{"formula": "Mg2ZnSi3N6", "sg": "Cm", "case": "(010) surface, 13.8 Å film", "xc": "PW91", "ionization potential [eV]": 4.56}
{"formula": "nickel monosilicide (NiSi)", "sg": "Pmmn", "case": "(110) slab, slab thickness = 8.8 Å", "xc": "MACE-MPA-0 (machine-learned potential)", "remark": "doubtful", "surface energy σ [J m⁻²]": 1.17}